DFT results

bare (101̄0)-oriented AlN surface, recoil ejection of N from the surface, kick 50° from the outward normal at a random open azimuth to the N atom, which has 3 N-Al bonds to the surface and is outermost, 0.93 nm² cell at 0 K; r2SCAN molecular dynamics (remark: not checked against measurements); estimated outward kinetic energy of the ejected N atom after a recoil of 10.58 eV 0.16 eV; estimated outward kinetic energy of the ejected N atom after a recoil of 10.98 eV 0.48 eV; estimated outward kinetic energy of the ejected N atom after a recoil of 12.01 eV 1.24 eV; estimated outward kinetic energy of the ejected N atom after a recoil of 20.02 eV 5.71 eV